We ran vdW-DF-cx on HfFe2PbO6 (Amm2) (remark: not the ground state; doubtful: it includes the strain energy of another functional's geometry) and found that its formation energy from the elements is -1.81 eV per atom.
When a freestanding sheet of VTi2HfSe8 (P2/m) (2 layers) is calculated with r2SCAN+D3(BJ), the cleavage energy E_cl is 0.45 J m⁻².
When the (11-20) facet of AgSrBa2 (R3m) (9.0 Å film) is calculated with vdW-DF3-opt2, the work function Φ is 2.70 eV.
When the (110) surface of NbRhAu (I4mm) (11.9 Å film) is calculated with LDA (remark: doubtful: it includes the strain energy of another functional's geometry), the surface energy is 1.88 J m⁻².
We ran GGA-PBEsol on a slab model of the (001) surface of ZnZr2C (about 9 Å thick (on the ordered crystal's own axes), with Cd for the outermost Zn) and found that its nearest-neighbor distance averaged over all atoms is 2.366 Å, its out-of-plane distance between the outermost atoms is 7.200 Å and its first-neighbor distance from a substitutional site to the film's host atoms is 2.905 Å.
We ran PET-OMat-S (machine-learned potential) on HfMnPd6 (P63/mmc) and found that its formation energy from the elements is -0.55 eV per atom.
When cadmium replacing aluminum (CdAl) in L12 AlPt3 (1 in 8) is calculated with PET-MAD-S 1.6 (machine-learned potential), the energy of substitution is 1.89 eV.
We ran r²SCAN on Sn substituting for Ti (site 2 of 2) in D024 TiPt3 (P63/mmc) (1 in 8) and found that its lattice constant a is 5.569 Å, its c is 9.075 Å, its mean dopant-site bond length (CN = 12) is 2.821 Å and its volumetric strain based on volume per atom is 1.060 %.
We ran GGA-PBEsol on P substituting for O (next to 1 Te) in Bi6TeO12 (R-3) (1 in 24) and found that its energy of substitution is 4.65 eV.
When the (001) surface of ScZr4N4 (I4/m) (4.5 Å film) is calculated with HSE (remark: doubtful: it includes the strain energy of another functional's geometry), the surface energy is 1.55 J m⁻².
We ran r²SCAN on lead replacing bismuth (PbBi) in BiNbTi6 (Amm2) (1 in 4) and found that its lattice constant a is 4.515 Å, its unit cell dimension b is 6.751 Å, its c is 9.475 Å, its mean dopant-site bond length (CN = 14) is 3.104 Å and its volumetric strain based on volume per atom is -0.159 %.
When neutral hydrogen at an interstitial site (H_i) in Hg2Cd2STe3 (Pmm2) (32-atom cell, from the pure elements) is calculated with r2SCAN+SOC (remark: doubtful: it includes the strain energy of another functional's geometry), the defect formation enthalpy ΔH_f is 0.95 eV.
We ran r²SCAN on tantalum replacing zirconium (TaZr) in Co3Zr2Si4 (P21/c) (1 in 8) (remark: doubtful: it includes the strain energy of another functional's geometry) and found that its energy of substitution is 0.91 eV.
We ran PET-OMat-S (machine-learned potential) on a neutral vacant nitrogen site (VN) (site 2 of 5) in Ga2B3N5 (Cm) (30-atom cell, from the pure elements) and found that its defect formation enthalpy ΔH_f is 1.88 eV.
We ran SevenNet-0 (machine-learned potential) on BiRuAs (P21/c) (remark: without LO-TO splitting) and found that its highest-frequency Γ mode without LO–TO splitting is 241 1/cm.
We ran r²SCAN on a neutral N vacancy (site 1 of 2) in Ga4N3P (I-42m) (32-atom cell) and found that its average outward displacement of the defect's nearest neighbors is -0.019 Å and its maximum displacement of a host atom from its unrelaxed position is 0.077 Å.